Computed values

We ran ωB97M-V//ωB97X-D3(BJ) on gaseous NbCl5(NHMe2) (name: pentachloro(dimethylamine)niobium) and found that its Cl 3p character of the orbital vacated on vertical ionization is 100 % and its rms radius of the orbital vacated by ionization without geometry relaxation is 2.4 Å.